Simulation summary

| compound | space group | functional | hole mass (normal to the bc plane) [m_e] | hole mass (along b) [m_e] | hole mass (along c) [m_e] |
|---|---|---|---|---|---|
| Sn2SeBrCl | P2/c | r2SCAN+rVV10 | 0.16 | 0.57 | 0.68 |